DFT results

HSE06 run on monoclinic Sr4PSbI2 (space group No. 10), Te_Sb, 1 of 4 replaced finished: computed widest gap near the Fermi level = 1.665 eV, computed gap between filled and empty levels = 0.000 eV
r2SCAN+D3(BJ) run on In2Sb2Se3Te3 (space group C2/m) finished: lattice constant a = 19.98 Å, lattice constant b = 4.134 Å, lattice constant c = 7.110 Å, density = 6.216 g/cm³, mean distance to the nearest neighbour = 2.827 Å, β of the conventional cell = 96.19 °
LDA run on trigonal titanium cobalt silicide (TiCoSi) (space group No. 157) finished: density of states within about 0.4 eV of the Fermi level = 0.737 states/eV per atom
HSE06 run on LaTaGe, (100) film, about 8 Å thick (on the ordered crystal's own axes), with Ce for the outermost La finished: net moment = 0.23 μB per atom
HSE06 run on GeSiCSn (space group Pmm2), (100) surface, 5.4 Å film finished: density of states within about 0.2 eV of the Fermi level = 0.339 states/eV per atom
TASK run on monoclinic lutetium bismuth oxide (LuBiO4) (space group No. 14), (100) slab, slab thickness = 7.6 Å finished: electron affinity = 4.35 eV
r2SCAN run on C15 TaCo2 (space group Fd-3m), Ti substituting for Co, 25% Ti finished: lattice constant a = 6.853 Å, mean distance from the doped site to its 6 nearest neighbours = 2.372 Å, change in volume per atom = 4.127 %
optB86b-vdW run on monoclinic titanium molybdenum selenide (TiMoSe4) (space group No. 12), 2D form, 1L finished: density of states within about 0.2 eV of the Fermi level = 0.613 states/eV per atom
HSE06 run on Mo2C (space group Pnnm), neutral Mo vacancy, 24-atom cell, Mo-rich (remark: doubtful: it includes the strain energy of another functional's geometry) finished: defect formation energy = 2.94 eV
HSEsol run on tetragonal Pd-Pt-Zn compound Pd3PtZn2 (space group No. 123) finished: density of states within about 0.4 eV of the Fermi level = 0.342 states/eV per atom
r2SCAN run on cubic Ca-Y-Ag-In compound CaYAgIn (space group No. 216), neutral V_Ag, 32-atom supercell, referenced to the pure elements finished: defect formation energy = 0.98 eV
r2SCAN run on tetragonal Fe-Rh-Al compound FeRh3Al2(101) slab (space group No. 123), slab thickness = 11.2 Å finished: density of states within about 0.2 eV of the Fermi level = 0.305 states/eV per atom, spin polarisation near the Fermi level = -30.73 %, largest spin moment on one atom = 3.493 μB
LDA run on NbCr6Sn3Ge3 (space group P3m1) finished: density of states within about 0.4 eV of the Fermi level = 1.155 states/eV per atom
mBEEF run on monoclinic rubidium silver mercury telluride (RbAgHgTe2) (space group No. 12), (100) slab, slab thickness = 6.9 Å (remark: doubtful: it includes the strain energy of another functional's geometry) finished: surface energy = 0.13 J/m²
r2SCAN run on orthorhombic ordered LaP0.2As0.8 (space group No. 71) finished: volume = 29.4 Å³ per atom
optB88-vdW run on tetragonal tantalum niobium carbide (TaNb2C3) (space group No. 129) (remark: doubtful: it includes the strain energy of another functional's geometry) finished: energy of formation = -0.70 eV per atom
r2SCAN run on orthorhombic yttrium scandium oxide (YSc2O4) (space group No. 63), neutral Sc_Y, 42-atom supercell, referenced to the pure elements finished: defect formation energy = 0.26 eV
optB88-vdW run on hexagonal lanthanum nickel indium germanide (La3NiIn3Ge2) (space group No. 189) finished: density of states within about 0.2 eV of the Fermi level = 0.578 states/eV per atom
r2SCAN-L run on rhombohedral SnSb2Te4 (space group No. 166), Bi_Sn, 1 of 4 replaced (remark: doubtful: it includes the strain energy of another functional's geometry) finished: substitution energy = 0.63 eV
HISS run on Mn5PtNi6 (space group Pmmm), neutral Ni vacancy (next to 8 Mn and 4 Ni), 24-atom cell finished: net spin moment of the cell = 50.51 μB, largest spin moment on one atom = 4.115 μB
r2SCAN run on Sc2PBi (space group R-3m), (11-20) surface, 9.5 Å film finished: density of states within about 0.2 eV of the Fermi level = 0.465 states/eV per atom
AM05 run on tetragonal calcium germanide (Ca5Ge3) (space group No. 140), Pb_Ge (8-fold site), 1 of 12 replaced finished: density of states within about 0.4 eV of the Fermi level = 0.514 states/eV per atom
r2SCAN run on tetragonal Fe-Pd compound FePd3 (space group No. 139), neutral V_Pd (site 3 of 3), 32-atom host supercell finished: mean outward shift of the defect site's first shell of neighbours = -0.052 Å, largest shift of a host atom = 0.095 Å
r2SCAN run on γ-CuMoO4, Cr_Cu (site 2 of 3), 1 of 6 replaced (remark: doubtful: two programs disagree under PBEsol) finished: largest spin moment on one atom = 2.449 μB